DFT results

Compound, Symmetry, Theory, Maximum magnetic moment on an individual atom [μ_B], Saturation magnetization [T], Absolute value of the spin polarization at EF [%], Magnetic energy difference ΔE = E_other − EFM (lowest-energy other order) [meV per magnetic atom]
tetragonal MnCo5Ga2, P4/mmm, r2SCAN, 3.26, 1.29, 4, 103
orthorhombic La3Mg4Si4, Immm, r2SCAN, 0.13, 0.05, 2, 8